Computed values

When NaCa2Ru3O9 (P-3c1) is calculated with r2SCAN, the E_f is -1.84 eV atom⁻¹.
When Zr2Te3Cl4 (Cm) is calculated with HSE06, the computed direct gap E_g^dir is 2.12 eV.
When Ti2MnSi2 (P4/mbm) is calculated with r2SCAN, the K_0 is 136 GPa, the rigidity modulus is 100 GPa and the Young modulus is 241 GPa.
When KMn2AsS (I4mm) is calculated with r2SCAN, the calculated density is 3.71 g/cm3, the energy relative to the most stable decomposition products is -20 meV/atom and the atomisation energy per atom is 3.56 eV atom⁻¹.
We ran HSE06 on CsSn2I5 (I4/mcm) and found that its computed band gap E_g is 2.06 eV.
We ran r2SCAN on IrGaAl (F-43m) and found that its net magnetization is 0.00 μB per atom.
When ThTaN3 (Pnma) is calculated with r2SCAN+rVV10, the net magnetization is 0.00 μB per atom.
When CuGaBr4 (P-42c) is calculated with HSE06, the computed band gap E_g is 3.35 eV.
When BaS2O7 (P-1) is calculated with PBE, the E_f is -1.79 eV atom⁻¹.
When K3P (tripotassium phosphide) (P6_3/mmc) (start: r²SCAN) is calculated with GW (G₀W₀@r2SCAN), the computed band gap E_g is 1.10 eV.
We ran HSE06 on Sr3ScP3 (R3c) and found that its computed direct gap E_g^dir is 1.85 eV.
When KCu2Mo2Cl9 (P1) is calculated with r2SCAN, the volume is 25.5 Å³/atom.
When KNbF6 (P-31c) (compare: structure) is calculated with PBEsol against the same structure, the PBEsol energy above the lower-energy polymorph reported for this attempt is -3 meV/atom.
When CaPtGa (Pnma) is calculated with r2SCAN, the computed band gap E_g is 0.00 eV.
When Na4Ni2O5 (C2) is calculated with r2SCAN, the net magnetization is 0.00 μB per atom.
When Si2CS2 (I-4m2) is calculated with HSEsol, the computed direct gap E_g^dir is 1.93 eV and the calculated density is 2.62 g/cm3.